Computed values

Sr6Cd2As2S5 in R-3m, rhombohedral
functional: r2SCAN+rVV10
mass density: 4.40 g/cm^3
decomposition energy (negative if stable): 10 meV/atom
cohesive energy of the solid: 4.30 eV atom⁻¹

Y2RuCu in Fm-3m
functional: r2SCAN
net magnetic moment μ: 0.00 μ_B/atom

Na2ZrGe2O7 in P-1, triclinic
functional: r2SCAN+rVV10
calculated E_gap: 4.50 eV

Cd5Mn2O8 in Immm, orthorhombic
functional: r2SCAN+U
maximum local magnetic moment: 4.30 Bohr magnetons
net magnetization: 0.00 T
energy by which FM order is favored over the best competing order: -7 meV per magnetic atom

Ta8Nb8InSe6S in Cm, monoclinic
functional: r2SCAN+rVV10
net magnetic moment μ: 0.00 μ_B/atom

Ti3Pt2C2 in R-3m, rhombohedral
functional: revTPSS
calculated E_gap: 0.00 eV

K3NaSn2O6 in C2/m, monoclinic
functional: r2SCAN
net magnetic moment μ: 0.00 μ_B/atom

RbTiO(OH)3 in R-3
functional: HSE06
atomic volume: 14.7 Å³/atom

Ti9Hg2B16 in P-3m1
functional: r2SCAN
atomic volume: 9.7 Å³/atom

VSbO5 in P212121, orthorhombic
functional: r2SCAN+rVV10
mass density: 3.99 g/cm^3
decomposition energy (negative if stable): -14 meV/atom
cohesive energy of the solid: 5.15 eV atom⁻¹

Cs2NdScS4 in P2/c, monoclinic
functional: r2SCAN+rVV10
remark: 4f moments left out
net magnetic moment μ: 0.00 μ_B/atom

ZrAsP in Pnma, (210) surface
functional: r2SCAN
workfunction: 4.24 eV